When a neutral native Sn interstitial in CaInLaSn (space group F-43m, No. 216) (calculated in a cell of 32 atoms) is calculated with r²SCAN+SOC, the near-Fermi-level density of states (DOS, window half-width ≈ 0.4 eV) is 0.576 states/eV per atom.
We ran vdW-DF2 on the (101) surface of tetragonal YNbO4 (space group I41/a) (14.0 Å film) and found that its IP is 5.9 eV.
When CaMgMo2O8 (space group P422, No. 89) is calculated with DFT-PBEsol, the ⟨ε∞⟩ is 4.594, the directionally averaged long-wavelength refractive index is 2.143 and the birefringence (ne − no) is -0.085.
We ran MACE-MPA-0 (machine-learned potential) on Ag6CsRbSTe3 (space group Cm, No. 8) and found that its Debye temperature from elastic constants is 113.0 K.